First-principles data

crystal; symmetry; method; magnetic moment per atom [μ_B/atom]
ordered Mg0.5Hg0.5O; R-3m; r2SCAN; 0.0
CsPaSe3; Pm-3m; HSEsol; 0.0
VMo2Cr; F-43m; r2SCAN; 0.1
MnAl3Ge; Cm; r2SCAN; 0.0